First-principles data

Compound	System	Theory	Remark	Decadic logarithm of the reactive sticking coefficient at 300 °C in the absence of blocking by the layer
reaction Mo(CH2CHCH2)Cp(CO)2* → Mo(CH2CCH2)Cp(CO)2* + H* on Mo(321) precovered with 1.8 CH2CHCH2 per nm²	supercell area of 1.67 nm²	harmonic transition-state theory on RPBE//rev-vdW-DF2	the layer rearranges into a higher form than its reference, and a lower one may exist; the search may have missed a lower arrangement of the layer; may be too fast, as any rise to the separated fragments isn't counted	-2.6
reaction H2* → 2 H* on Si-terminated MnP-type RhSi(011) (axes b < a < c) precovered with 15.2 H per nm²	supercell area of 1.58 nm²	harmonic transition-state theory on RPBE//rev-vdW-DF2	any barrier to entering the layer is left out	-5.6
surface dissociation step O₂(ad) → 2 O(ad) on iridium(111) with a pre-existing chlorine coverage of 7.8 atoms per nm²	supercell area of 1.03 nm²	harmonic transition-state theory on r²SCAN+rVV10//rev-vdW-DF2	the same calculation in rev-vdW-DF2 missed its lab check on clean surfaces' barriers; the layer rearranges into a higher form than its reference, and a lower one may exist; the search may have missed a lower arrangement of the layer; any barrier to entering the layer is left out	-0.2
NH₃* dissociation to NH₂* + H* on PF₃/Rh(111) with 3.0 PF₃ species/nm²	supercell area of 1.01 nm²	harmonic transition-state theory on RPBE//rev-vdW-DF2	any barrier to entering the layer is left out	-10.4